Simulation summary

VW4 (space group Fmmm)
functional: PET-OMAD-S (machine-learned potential)
formation energy per atom: -0.03 eV atom⁻¹

Fe5Co3Pt2 (space group P4/mmm)
functional: DFT-PBE
remark: doubtful: it includes the strain energy of another functional's geometry
formation energy per atom: -0.13 eV atom⁻¹